Calculated properties

formula; symmetry; theory; remark; formation enthalpy [eV/atom]
Cd3HgSTe3; P3m1; PBEsol; -; -0.35
InAl3N2As2; P3m1; PBEsol+D3(BJ); doubtful: it includes the strain energy of another functional's geometry; -0.30
yttrium fluoroselenide; P4/nmm; PBEsol; -; -2.92
SiGe2P4; Fd-3m; r2SCAN; -; 0.23
KNaTl2Si2; P4mm; r2SCAN; -; 0.17
CdMn4Se4Te; Cm; PBEsol; not the ground state; -0.18
CsYS2; P63/mmc; r2SCAN; -; -2.18
ZrNbMoIr; F-43m; LDA; -; -0.44
CdMnTe2; Pmm2; PBEsol; not the ground state; -0.12
MnHfF6; R-3; LDA; doubtful: it includes the strain energy of another functional's geometry; -3.36
C2INO; P-1; rVV10; -; -0.05
MnRu2Bi; Fm-3m; HSE06; -; -0.02